Simulation summary

Compound, System, Method, Remark, Stable charge with the Fermi level at the VBM of β-Ga2O3 [e], Stable charge with the Fermi level at the CBM of β-Ga2O3 [e]
N on O's site with added H near the interface of amorphous SiO2 on β-Ga2O3(-201), "at a depth of 3.1 Å inside the β-Ga2O3, measured from interface 1", DFT-r2SCAN, one site in one model; shallow levels aren't counted; the passivant doesn't stay bonded at the defect, 2, 0.00